Calculated properties

Within HSE06 on r²SCAN geometries, a Zn atom (neighbours O at 1.81, 1.82 and 2.05 Å; nearest metal Ga at 2.94 Å; 2.38 Å from the defect) at an O vacancy (charge +1; the missing O was bonded to 2 Ga and 1 Zn; nearest metals Ga at 1.8 Å, Ga at 1.8 Å, Zn at 2.4 Å, Ga at 3.9 Å and In at 3.9 Å) in amorphous InGaZnO4 (remark: a learned potential made the glass; this form is never the stable one in HSE06) is found to have a s-projected atomic spin population (PAW sphere) of -0.001 electrons, a p-orbital spin population in the atom's PAW sphere of 0.004 electrons and a nd↑ − nd↓ in the atom's PAW sphere of 0.007 electrons.